First-principles data

Formula & System & Functional & Remark & ¹¹B Fermi contact term A$_{iso}$ [MHz] & Axial part b of the boron-11 hyperfine tensor (where A∥ = a + 2b) [MHz] \\
\hline
c-boron nitride & magnesium-for-boron substitution adjacent to a vacancy on the nitrogen sublattice, charge -1, spin 1/2, about Cs symmetry, nucleus: B with 4 N at 1.56 Å, 2.46 Å from the atom with the most spin & DFT-HSE06 & in a test radical the isotropic part was over 25% off the all-electron value & 13.3 & 1.30 \\